First-principles data

Calculations on the gas-phase reaction RhBr3 → RhBr2 + Br with r²SCAN-D4//PBE0-D3(BJ) (remark: not checked against measurements; a ground state's spin is unsure) yield a BDE at 298 K of 201.5 kJ mol⁻¹.
With ωB97M-V//PBE0-D3(BJ), we obtain for the gas-phase reaction Ni(PMe3)3 → Ni(PMe3)2 + PMe3 (remark: this method missed its lab check) a BDE at 298 K of 130.5 kJ mol⁻¹, a reaction Gibbs energy, Δ_rG, at T = 298 K and p = 1 bar of 85 kJ mol⁻¹, a reaction Gibbs energy, Δ_rG, at T = 500 K and p = 1 bar of 51 kJ mol⁻¹ and a reaction Gibbs energy, Δ_rG, at T = 700 K and p = 1 bar of 18 kJ mol⁻¹.
With CCSD(T)//PBE0-D3(BJ), we obtain for the gas-phase reaction SiCl(OH)3 → Si(OH)3 + Cl a BDE at 298 K of 491.7 kJ mol⁻¹.
Calculations on the gas-phase reaction NF2Cl → NF2 + Cl with ωB97M(2)//PBE0-D3(BJ) (remark: not checked against measurements) yield a BDE at 298 K of 144.2 kJ mol⁻¹.
Calculations on the gas-phase reaction Zr(NMe2)4(SMe2) → Zr(NMe2)4 + Me2S with ωB97M(2)//PBE0-D3(BJ) (remark: not checked against measurements) yield a BDE at 298 K of 41.6 kJ mol⁻¹.
With PBE0-D3(BJ), we obtain for the gas-phase reaction PCl2(NMe2) → PCl2 + NMe2 (remark: not checked against measurements) a BDE at 298 K of 289.1 kJ mol⁻¹ and a reaction entropy at 298 K and 1 bar of 182 J/(mol K).
Calculations on the gas-phase reaction BMe2(OtBu) → BMe(OtBu) + Me with ωB97M(2)//PBE0-D3(BJ) (remark: not checked against measurements) yield a BDE at 298 K of 420.7 kJ mol⁻¹.
Calculations on the gas-phase reaction Mg(NCO)2 → Mg(NCO) + NCO with PBE0-D3(BJ) (remark: not checked against measurements) yield a BDE at 298 K of 444.6 kJ mol⁻¹ and a reaction entropy at 298 K and 1 bar of 164 J/(mol K).
With ωB97M-V//PBE0-D3(BJ), we obtain for the gas-phase reaction Ru(iPrCp)2 → Ru(iPrCp) + iPrCp (remark: not checked against measurements; unsure, as CCSD(T) disagrees) a BDE at 298 K of 582.5 kJ mol⁻¹, a reaction Gibbs energy, Δ_rG, at T = 298 K and p = 1 bar of 508 kJ mol⁻¹, a reaction Gibbs energy, Δ_rG, at T = 500 K and p = 1 bar of 456 kJ mol⁻¹ and a reaction Gibbs energy, Δ_rG, at T = 700 K and p = 1 bar of 404 kJ mol⁻¹.
Calculations on the gas-phase reaction AsCl2(OEt) → AsCl2 + OEt with CCSD(T)//PBE0-D3(BJ) (remark: not checked against measurements) yield a BDE at 298 K of 315.1 kJ mol⁻¹.
Calculations on the gas-phase reaction SiMe3(OCH2CF3) → SiMe3 + OCH2CF3 with CCSD(T)//PBE0-D3(BJ) (remark: not checked against measurements) yield a BDE at 298 K of 506.3 kJ mol⁻¹.
Calculations on the gas-phase reaction ReCp(CO)2(PMe3) → ReCp(CO)2 + PMe3 with ωB97M-V//PBE0-D3(BJ) (remark: not checked against measurements) yield a BDE at 298 K of 290.0 kJ mol⁻¹, a reaction Gibbs energy, Δ_rG, at T = 298 K and p = 1 bar of 236 kJ mol⁻¹, a reaction Gibbs energy, Δ_rG, at T = 500 K and p = 1 bar of 198 kJ mol⁻¹ and a reaction Gibbs energy, Δ_rG, at T = 700 K and p = 1 bar of 160 kJ mol⁻¹.